DFT results

formula	space group	system	method	remark	result
TiCl$_{4}$/Ru(10$\bar{1}$0), clean surface	-	undissociated, 1.09 molecules/nm²	rev-vdW-DF2	the same calculation in r2SCAN+rVV10 missed its lab check	adsorption energy, negative when adsorption is favourable -4.21 eV
gaseous Rh(NMe2)⁺	-	quartet, cation of: (dimethylamido)rhodium	ωB97X-D3(BJ)	a ground state's spin is unsure	charge on the Rh atom from Hirshfeld population analysis (HPA) 0.68 e; sum of Hirshfeld atomic charges in the dimethylamido ligand 0.32 e; unpaired spin population on rhodium from Hirshfeld analysis 2.06; Hirshfeld spin population of the NMe2 group 0.94
ZnEt2 adsorbed on aminated monoclinic HfO2(001), with 3.8 bridging NH2 and 3.8 bridging OH per nm²	-	coverage 0.95 per nm², intact	ωB97M-V//r²SCAN+rVV10	not checked against measurements; the surface is metastable, as it has a lower form	adsorption energy, negative when adsorption is favourable -1.17 eV
low-density amorphous InGaZnO$_{4}$ (5.53 g/cm³)	-	In atom (bonded to 5 O; 2.80 Å from the defect) at interstitial H (charge -1; as a hydroxyl; nearest metals In at 2.5 Å, Ga at 2.6 Å, In at 2.8 Å, In at 2.8 Å and Zn at 2.9 Å)	HSE06 on r²SCAN geometries	such values missed their lab check, which had only other elements; a learned potential made the glass; it may ionize in a larger cell; metals trap two of the electrons, and in HSE06 such forms are almost never as stable as charge +1	¹¹⁵In quadrupolar coupling constant C_Q 174 MHz
amorphous indium gallium zinc oxide with an atomic ratio of In:Ga:Zn = 4:2:3	-	Ga atom (bonded to 4 O; 3.03 Å from the defect) at an O vacancy holding two H (charge 0; as two H on metals; the missing O was bonded to 3 In; nearest metals In at 2.0 Å, In at 2.2 Å, In at 2.3 Å, Ga at 3.0 Å and Zn at 3.1 Å)	HSE06 on r²SCAN geometries	such values missed their lab check; a learned potential made the glass	C_Q(⁷¹Ga) 8.3 MHz
N$_{2}$ molecule at an interstitial site in amorphous InGaZnO with an In:Ga:Zn ratio of 1:2:1	-	at a site next to a void, relaxing in charge state 0 to molecular N$_{2}$ with one N not bonded to any metal and the other bonded to In at 2.50 Å, Fermi level at the CBM, relative to N$_{2}$ gas	HSE06 (relaxed in HSE06)	a learned potential made the glass; not checked against measurements; without dispersion; one site in one model	E$_{f}$ (q = 0) 0.79 eV
the CsCl-type IrAl(110) / 7.9 N atoms per nm² / CsCl-type IrAl(110) junction	-	listed from the bottom up, close-packed rows parallel	PBEsol + Landauer transport	the same calculation in r2SCAN missed its lab check on sharp joins of pure metals; an idealized interface; a lower structure may exist	resistance–area product (RA) 7.09 fΩ m²; mean electron reflectance 69.7 %; conductance per area from the Landauer formula 0.09819 ×10¹⁵ S/m²
unsupported 6-cation-layer slab model of the (11$\bar{2}$0) surface of α-Al$_{2}$O$_{3}$ (corundum, R$\bar{3}$c)	-	indexing cell: 4.8 × 4.8 × 13.0 Å, in-plane lattice: relaxed, reference area: as cut, surfaces: bare	LDA on r²SCAN+rVV10 geometries	not checked against measurements	specific surface energy (mean of both faces) 2.38 J m⁻²; energy relative to the bulk α (corundum, R-3c) phase 439.1 meV per cation; unsigned vacuum potential jump ΔV$_{vac}$ between opposite faces 0.00 eV
hexagonal pentatitanium trisilicide	P6$_{3}$/mcm	native titanium interstitial (Ti$_{i}$)	r²SCAN + transition-state theory with r²SCAN vibrations	this method missed its lab check on diffusion in compounds; its lowest form is Ti on Si's site plus Si interstitial; a lower path may exist; uses lower magnetic states in which it wasn't relaxed	log10 D$_{defect}$ (cm²/s) at 300 °C, in-plane (⊥ c) -23.9
the gas-phase dissociative electron attachment e⁻ + GaMe2(OSiH3) → GaMe(OSiH3)⁻ + CH3	-	-	B2GP-PLYP-D3(BJ)//ωB97X-D3(BJ)	not checked against measurements	thermochemical reaction threshold ΔE(0 K) 1.48 eV
Si-doped antipolar orthorhombic Pbca Hf$_{0.5}$Zr$_{0.5}$O$_{2}$ with 6.25% of the cation sites occupied by Si	-	epitaxially strained to the (111) plane of the polar phase at +3% biaxial strain, in its own lowest-energy orientation, single Hf$_{15}$Zr$_{15}$Si$_{2}$O$_{64}$ SQS	LDA	not checked against measurements	energy difference with respect to the film in the monoclinic phase 79.6 meV per formula unit
single K atom on suspended single-layer 1T-ZrS$_{2}$ with one V_S in the top face	-	-	rev-vdW-DF2 on r²SCAN+rVV10 geometries	not checked against measurements	activation energy for passing through the sheet from above, starting from the landing site 3.59 eV; ΔE‡ for upward passage through the sheet, relative to the landing site on the lower face 3.82 eV; through-plane migration barrier across the sheet from the deepest site 3.86 eV